| Crystal | Space group | Case | measured | Theory | Remark | Result |
|---|---|---|---|---|---|---|
| NbPt4Pd2 | - | (110) slab, slab thickness of about 11 Å, indexed in the ordered cell, Pd atoms nearest the surface replaced with Ni | - | HSE06 | - | DOS within ~0.2 eV of EF 0.481 states/eV per atom |
| Hf4CuZn3 | P4/mmm | neutral Cu-on-Hf antisite (14-fold site), 32-atom cell | - | HSEsol | - | DOS within ~0.4 eV of EF 0.504 states/eV per atom |
| ScZn2Ga | No. 123 | Pb-for-Ga substitution, 1/8 substitution | - | r2SCAN+SOC | - | DOS within ~0.4 eV of EF 0.478 states/eV per atom |
| YAgSi | No. 62 | (100) face, 14.1 Å thick film | - | r2SCAN | - | nearest-neighbor distance averaged over all atoms 2.726 angstrom; slab thickness between the outermost nuclei 13.52 angstrom; smallest interatomic separation 2.611 angstrom |
| germanium telluride | No. 156 | nanosheet, 2-layer slab | GeTe (R3m): electron affinity = 4.2 eV (2e+20 carriers per cm³, from Al-Al2O3-GeTe junction, tunnelling) | MS0 | doubtful | electron affinity χ 4.04 eV |
| TiCoGe | No. 62 | Ga-for-Ge substitution, 1/8 substitution | - | LDA | - | DOS within ~0.4 eV of EF 0.759 states/eV per atom |
| CaRuAsF | No. 129 | - | - | AM05 | doubtful: it includes the strain energy of another functional's geometry | formation energy -1.87 eV/atom |
| AgCu2GaS4 | No. 31 | (010) face, 12.7 Å thick film | - | HSE06 | - | vacuum work function 5.89 eV |